r²SCAN+U run on BaCuO2 [P3121] (remark: the magnetic order is undecided) finished: maximum local moment m_max = 0.60 μB, saturation magnetization = 0.18 T, energy gain of the FM state over the most stable alternative spin configuration = 0.0 meV per magnetic atom